Simulation summary

non-crystalline HfO$_{2}$ carrying 6.7 fluorine atoms per nm² of surface, surface Hf atom (bonded to 5 O and F, and to F of the adsorbate; 3.2 Å below the adsorbate-free surface's top heavy atom) beside reacted HF (split into F (on Hf) and H (on O)), coverage 0.84 per nm² by HSE06 ΔSCF on r2SCAN+rVV10 geometries (remark: its lab check passed, but had no case like this; one small patch, and a learned potential made the glass; the surface is metastable, as it has a lower form; its calibration, in a metal, may not carry over; other products may be lower; less sure for a transition metal in a compound) → Hf 4f7/2 core-level binding energy (CLBE, from the surface's pre-adsorption vacuum level, aligned to one measured peak) 22.41 eV
Si(100)-(2×1), with one OH and one H on each dimer, and every OH on the same side of the row, Hf atom (in C16H41HfN4; bonded to 4 N, and to O of the surface) of reacted Hf(NEt2)4 (turned into C16H41HfN4 (with H from the slab, on O)), coverage 0.42 per nm² by r2SCAN ΔSCF on r2SCAN+rVV10 geometries (remark: its lab check passed, but had no case like this; the surface is metastable, as it has a lower form; its calibration, in a metal, may not carry over; other products may be lower; less sure for a transition metal in a compound) → Hf 4f7/2 core-level binding energy (CLBE, from the surface's pre-adsorption vacuum level, aligned to one measured peak) 20.17 eV